DFT results

| Crystal | System | Functional | Remark | Result |
|---|---|---|---|---|
| isolated neutral Al–Ti diatomic system | lowest unrestricted SCF solution located | scalar-relativistic CCSD(T) | unlike r2SCAN's | net number of unpaired spins at a separation of 1.8 Å 1 |
| adlayer of acac on Ni-terminated δ-Ni2Si(100) (axes b < a < c) | 1.57 nm² cell, acac: acetylacetonate | RPBE//rev-vdW-DF2 | not checked against measurements; lies above a mixture of thinner and denser layers in rev-vdW-DF2 | average formation energy per adsorbate at a coverage of 2.5 nm⁻², relative to gas-phase CH₄, H₂O and H₂ 6.69 eV |